First-principles data

DFT-PBEsol gives Al3 Ga1 In3 P7 (space group R3m) a mean atomic volume of 22.4 Å³/atom. DFT-HSE06 gives CuInSe2 (space group Cmmm) (P2/m order with 67% unlike pairs) (remark: doubtful: it includes the strain energy of another functional's geometry) a configurational energy (R-3m ordering taken as zero) of 30.98 meV/atom. DFT (LDA) gives Al1 In1 S3 (space group P6_3/mmc) (remark: doubtful: it includes the strain energy of another functional's geometry) an enthalpy of formation of -0.87 eV per atom. DFT-r2SCAN gives Mo1 O6 Pb2 Zn1 (space group I4/m) a CBM effective mass of 1.36 m_0. DFT-PBEsol gives Li2ZnSiO4 (lithium zinc orthosilicate) (space group C2/m) an enthalpy of formation of -2.20 eV per atom. DFT-HSE06 predicts that Cd2 O6 W1 Zn1 (space group P2_1/c) ([001], [010] shear strain component = +1.5%) has a calculated band gap of 3.96 eV. PBEsol0 predicts that Pb3Sn2HgS6 (space group C2/m) has a calculated band gap of 1.03 eV. DFT-PBEsol gives Co1 In2 (space group Fm-3m) (at the lattice parameters of PdIn2) an incompressibility of 51 GPa. HISS gives C3H6N2S (space group P2_1/c) (external pressure of 1 GPa) (remark: doubtful: the cells may differ in a second way, such as a distortion that only some of them made, so their differences needn't come from the stated change) a calculated minimum direct band gap of 5.387 eV. r2SCAN+D3(BJ)-ATM predicts that C4H6N4O3Se2 (space group P-1) (-2.4% (100) biaxial strain, out-of-plane dimension fixed) has a CBM effective mass of 3.00 m_0. vdW-DF2 predicts that Hf2 N1 Zr1 (space group P4/nmm) has a mean atomic volume of 18.4 Å³/atom. WC predicts that Cu2GeS2Te (space group Imm2) has a mean atomic volume of 20.9 Å³/atom. DFT-PBEsol gives Cs2 Na1 P1 (space group P6_3/mmc) (at the lattice parameters of Rb2NaP) an incompressibility of 24 GPa. DFT-r2SCAN predicts that Ca2 F2 Te1 (space group P-3m1) ((11-20) in-plane biaxial strain of -1%) has a calculated minimum direct band gap of 1.920 eV. DFT-PBEsol predicts that Hf3GeO (space group Cmcm) has a mean atomic volume of 15.9 Å³/atom. DFT-PBEsol gives Ir5 Sb5 Ta4 (space group I-4) an enthalpy of formation of -0.45 eV per atom. DFT-r2SCAN predicts that YAgSe2 (space group C2/m) has a minimum first-shell distance around Ag of 2.622 angstrom and a maximum distance from Ag to its first-shell neighbors of 2.972 angstrom. DFT-PBEsol gives Hf3 Ti2 W1 (space group P4/mmm) an average DOS within approximately ±0.2 eV of the Fermi level of 1.871 states/eV per atom. mTASK predicts that Ne (neon) (space group Fm-3m) (external pressure of 4 GPa) has a calculated band gap of 19.93 eV. In the lab, Ne (solid) at ambient pressure shows a band gap of 21.7 eV (direct). PET-MAD-S 1.6 (machine-learned potential) gives Hf2RuPdBi2 (space group I-42d) a lowest optical phonon frequency at Γ (imaginary shown as negative) of 70.82 1/cm. HSEsol gives Al1 Co1 Ru1 Ti1 (space group Pmmm) a lowest optical phonon frequency at Γ (imaginary shown as negative) of 225.2 1/cm. DFT-PBEsol predicts that Hf2Ge (space group I4/mcm) (+1.6% biaxial strain in the (110) plane) has an elastic strain energy of 8.296 meV/atom and a mean in-plane stress σ∥ (positive = tensile) of 4.322 GPa. r2SCAN+D3(BJ) predicts that Mg1 O3 Zn2 (space group P3m1) (uniaxial strain ∥ [11-20]: -1.2%) has an elastic strain energy of 0.648 meV/atom and a uniaxial normal stress (compression negative) of -1.498 GPa. DFT-HSE06 gives Cu1 Nb1 O3 (space group C2/m) (uniaxial strain ∥ [001]: +1%) a calculated band gap of 2.26 eV. Experiment gives unstrained Cu1 Nb1 O3 (monoclinic, C2/m) a band gap of 2.0 eV.